Simulation summary

Hf3Zr3CoBi2 (P-62m)
functional: SevenNet-l3i5 (machine-learned potential)
remark: without LO-TO splitting
highest Γ-point phonon frequency: 193 1/cm

LiCaLuF6 (P3)
functional: r2SCAN
remark: doubtful: the differences between the cells may be largely numerical noise or rounding
effective mass of electrons: 0.58 m₀

perovskite potassium trifluoronickelate, +1.5% isotropic strain within the (001) plane
functional: r2SCAN
mean atomic volume: 13 A^3/atom

La5CoSn (P4/mmm), biaxially strained by -3.6% in the (001) plane, cell otherwise fixed
functional: HSE06
calculated band-gap energy: 0.0 eV

BiAlCl6 (R-3)
functional: r2SCAN
density: 3.799 g/cm^3
mean distance to the closest neighbouring atom: 2.384 Å
a-axis length: 6.277 Å
c: 17.24 Å
average Cl-site bond length (first coordination sphere): 2.333 Å

C8H18N4O6 (P21/c), at 1 GPa
functional: LDA
calculated direct gap Eg,dir: 3.446 eV

nickel(III) fluoride (Pm-3m)
functional: PBEsol
remark: doubtful
spin polarization P close to the Fermi level: -68.45 %
maximum spin magnetic moment on a single atom: 0.406 μB

lanthanum fluoroselenide (P63/mmc), +1% isotropic strain within the (0001) plane
functional: PBEsol
mean atomic volume: 21 A^3/atom

CaNi2Sb2O4Se2 (I4/mmm), uniaxially strained by +2.4% along [110]
functional: PBEsol+DMFT
maximum long-time d-shell magnetic moment in the paramagnetic phase: 0.121 μB
largest equal-time local magnetic moment of any d shell: 1.024 μB
quasi-particle mass in units of the bare band mass: 1.360

CuCo5 (Cmmm)
functional: WC
DOS near EF (about ±0.2 eV): 1.025 states/eV per atom
spin polarization P close to the Fermi level: -68.45 %
maximum spin magnetic moment on a single atom: 1.680 μB

Hf2Ti2Al3 (P6/mmm), uniaxially strained by -1.5% along [1-100]
functional: r2SCAN
avg. transverse strain εT: 0.287 %

orthoenstatite-type magnesium metagermanate, -1.5% isotropic strain within the (001) plane
functional: PET-OMAD-S (machine-learned potential)
lowest optical-branch frequency at the BZ center (negative for an imaginary mode): 46.24 1/cm

Co3PdNi4 (C2/m)
functional: AM05
net magnetization: 1.0 μ_B/atom

TiFe5 (F-43m)
functional: r2SCAN
remark: doubtful
density: 7.083 g/cm^3
mean distance to the closest neighbouring atom: 2.518 Å
a-axis length: 6.744 Å
average Fe-site bond length (first coordination sphere): 2.561 Å

Ag3CuBr8 (R-3m), under an applied pressure of 2 GPa
functional: GFN1-xTB (tight binding)
DOS near EF (about ±0.4 eV): 0.715 states/eV per atom

TiMnIrRu (P42/mmc)
functional: PBEsol+SOC
DOS near EF (about ±0.2 eV): 0.550 states/eV per atom
maximum spin magnetic moment on a single atom: 3.288 μB
magnitude of the largest atomic orbital magnetic moment: 0.058 μB